DFT results

We ran PBEsol on HSE06 geometries on the H–vacancy complex (H(i)–Vac(Zn)) in InGaZnO4 in P2/m (Ga and Zn ordered in rows, charge 0, spin 1/2, about C1 symmetry, nucleus: Ga with 4 O at 1.82 to 1.88 Å, 2.69 Å from the atom with the most spin) (remark: this charge is never the stable one; the isotropic part lacks core polarization) and found that its isotropic ⁶⁹Ga hyperfine coupling a is -22.6 MHz and its axial ⁶⁹Ga hyperfine coupling b (A∥ = a + 2b) is 0.35 MHz. When the reaction (EtCp)* + O* → cyclo[C(CHCH3)CHCHCHCH]* + OH* on Rh(111) is calculated with RPBE//rev-vdW-DF2 (remark: the barrier may be too low, as DFT didn't follow the whole path), the activation barrier from the separately adsorbed reactants is 1.02 eV. When P substituting for Al (P(Al)) in sapphire (Al2O3) (charge +1, spin 1/2, about C3 symmetry, nucleus: Al with 6 O at 1.82 to 2.11 Å, 3.42 Å from the atom with the most spin, mean of 3 alike) is calculated with DD-PBE0 on HSE06 geometries (remark: this charge is never the stable one), the quadrupole coupling eQVzz/h of ²⁷Al is 4.84 MHz and the net spin on the atom (in its Voronoi cell) is 0.003 electrons. We ran HSE06-D3//r²SCAN+rVV10 on Hf(NMe2)4 adsorbed on amorphous HfO2 with 6.7 OH per nm² (molecularly adsorbed at 0.84 per nm²) (remark: not checked against measurements; one small patch, and a learned potential made the glass; at best metastable, as a reacted form is lower in r2SCAN+rVV10; a bond of the surface opens) and found that its adsorption energy (negative if bound) is -2.18 eV. We ran r²SCAN on r²SCAN+rVV10 geometries on a C atom (in C4H10Ga; bonded to 3 H and C; C-C 1.53 Å) of reacted GaEt3 (split into C4H10Ga (on Mo) and C2H5 (on Mo)) on adsorbate-free Mo(110) (surface coverage 0.89 nm⁻²) (remark: other products may be lower; a charge-transfer final state, so the main line may lie higher) and found that its Bader charge of C (with the core hole, counting its charge) is -1.08 e and its adsorbate's gain of Bader electrons with the core hole (which overstates the charge transfer) is 0.62. When LaSn2 in Cmmm (r²SCAN geometry, a < c < b setting) is calculated with PBEsol, the product ρλ of resistivity and mean free path (constant mean free path, along a) is 14.5 ×10⁻¹⁶ Ω m², the product ρλ of resistivity and mean free path (constant mean free path, along b) is 28.6 ×10⁻¹⁶ Ω m², the product ρλ of resistivity and mean free path (constant mean free path, along c) is 18.2 ×10⁻¹⁶ Ω m² and the product ρλ of resistivity and mean free path (constant mean free path, from the conductivity's mean over directions) is 18.8 ×10⁻¹⁶ Ω m². We ran r2SCAN on an O atom (bonded to 2 Ga and 1 Zn at 1.84 to 1.97 Å) in amorphous In-Ga-Zn-O (In:Ga:Zn = 1:2:1) (sample 2, generated by quenching, no defect introduced) (remark: such values missed their lab check; a learned potential made the glass; the sign means little, as η is near 1) and found that its quadrupole coupling C_Q of ¹⁷O is 5.49 MHz and its field-gradient asymmetry η is 0.90. We ran r²SCAN on HSE06 geometries on a vacancy of O in ZrSiO4 in I41/amd (charge -1, spin 1/2, about Cs symmetry, nucleus: Zr with 7 O at 2.11 to 2.29 Å, 3.56 Å from the atom with the most spin) (remark: not checked against measurements) and found that its quadrupole coupling eQVzz/h of ⁹¹Zr is -36.5 MHz. We ran r2SCAN on β-Ga2O3 (space group C2/m) doped with 6.3×10²⁰ cm⁻³ Mo substituting for 1.67% of the Ga (neutral impurity under periodic boundary conditions, site surrounded by 6 O, cell held at the undoped r2SCAN lattice, without spin-orbit coupling) (remark: not checked against measurements) and found that its shift of the valence band edge on doping (aligned at the host's cores) is -0.013 eV, its spectral weight kept by the valence band edge is 99 %, its share of the valence band edge on Mo is 0.0 %, its spin splitting of the valence band edge (minority minus majority) is 0.009 eV, its shift of the conduction band edge on doping (aligned at the host's cores) is 0.055 eV and its spectral weight kept by the conduction band edge is 97 %. We ran transition-state theory on ωB97M-V//PBE0-D3(BJ) on the gas-phase reaction WCl5 + HF → WFCl4 + HCl (remark: not checked against measurements; spin-orbit coupling is treated only roughly; the barrier from the reactants' complex may be much higher) and found that its log10 of the rate per molecule in s⁻¹ under 100 Pa of the co-reactant (200 °C) is 1.6, its log10 of the rate per molecule in s⁻¹ under 100 Pa of the co-reactant (300 °C) is 1.8 and its log10 of the rate per molecule in s⁻¹ under 100 Pa of the co-reactant (400 °C) is 2.1. We ran RPBE-D3//r²SCAN+rVV10 on RuCp2 adsorbed on bare In0.5Ga0.5As(110) (coverage 0.69 per nm², intact) (remark: the same calculation in r2SCAN+rVV10 missed its lab check; the alloy is an ordered stand-in) and found that its adsorption energy (negative if bound) is -0.61 eV. When an O atom (bonded to 1 Ga and 2 Zn; 3.73 Å from the defect) at interstitial H (charge -1; as a hydroxyl; nearest metals Ga at 2.2 Å, Ga at 2.4 Å, Zn at 2.4 Å, Zn at 2.6 Å and Zn at 2.7 Å) in amorphous Ga-Zn oxide (Ga:Zn = 1:1) is calculated with HSE06 on r²SCAN geometries (remark: such values missed their lab check; a learned potential made the glass; metals trap two of the electrons, and in HSE06 such forms are almost never as stable as charge +1; includes a lasting rearrangement of the glass), the quadrupole coupling C_Q of ¹⁷O is 5.01 MHz. We ran ωB97M-V/C-PCM//B3LYP-D4 on the aqueous cleavage of the Hf-O bond of Hf(OH)3-OTi(OH)3 (a cluster model of doped or mixed HfO2) by HF2⁻ (3 further explicit waters, etchant at 1 mol/L, an alternative to the lowest path found, a path on which the metal first binds the new group) (remark: this method missed its lab check; the vibrations don't confirm a saddle; the metal has fewer neighbors than in many solids, so may react far more easily than its film; the metal may hold too few waters; ωB97M-V's barriers on metals are below measured ones; forms with a further bridge, which can be much lower, were left out) and found that its Gibbs energy barrier at 25 °C (largest rise from the reactants or any minimum reached first) is 104.8 kJ/mol. We ran BEEF-vdW on rescaled rev-vdW-DF2 geometries on one oxygen atom incorporated on the titanium sublattice of TiSi at 3.1 Å below the Si/Ti-terminated (210) face (axes b < c < a, O relaxes off the site) (remark: the same calculation in rev-vdW-DF2 missed its lab check on pure metals) and found that its substitution energy (O taken from gaseous H2O minus H2, Ti returned to solid Ti) is 2.71 eV and its segregation energy (from the like site 5.1 Å deep, negative if this site is favored) is -0.80 eV. We ran r²SCAN+rVV10 on the etch step *Ru + *OH + HBr(g) → *Ru-Br + H2O(g) (HBr turning OH into H2O; once the site has reacted with 1 HBr) on Ru(0001), with a quarter layer of O in hcp hollows (2×2) (surface unit cell of 1.01 nm²) (remark: the reference surface relaxed to a lower form; the saddle covers only a later part of the step; the saddle may be that of another motion) and found that its zero-point correction to the activation barrier (from the start of the path) is 0.00 eV and its zero-point correction to the transition-state energy (relative to the separated reactants) is 0.18 eV. We ran RPBE//rev-vdW-DF2 on the dissociation of adsorbed AlH(CH3)2 into adsorbed Al(CH3)2 and H on CO-precovered Al/Ni-terminated NiAl(110) (8.5 CO/nm²) (0.94 nm² surface supercell) (remark: the products may have a lower form, or attract) and found that its reverse activation barrier from the separately adsorbed products is 0.77 eV.